crystal; space group; system; method; remark; result
scandium oxysulfide; P-3m1; -1.5% (0001) biaxial strain; r²SCAN; -; strain perpendicular to the (0001) plane 1.194 %
Au2AsPS8; C2; -; GGA-PBEsol; -; calculated band-gap energy 0.77 eV
Ga2Al2BAs5; R3m; -; DFT-LDA; -; calculated smallest direct gap 0.206 eV
BeCdSe2; P-4m2; -0.5% biaxial strain in the (001) plane; B3PW91; -; calculated band-gap energy 2.81 eV
Ga6N5As; P31m; -; r²SCAN; without LO-TO splitting; ω_max(Γ) 656 cm-1
RbLiBr2; Immm; +0.75% uniaxial strain along [100]; r²SCAN; -; calculated band-gap energy 4.90 eV
TiNb2Si2C5; P3m1; -; HSE; -; wavenumber of the lowest-lying optical phonon at the Brillouin zone centre (negative if imaginary) 58.35 cm-1
ErFe2Si2; I4/mmm; -2% biaxial strain in the (001) plane; WC; -; total magnetic moment per atom 0.46 Bohr magnetons per atom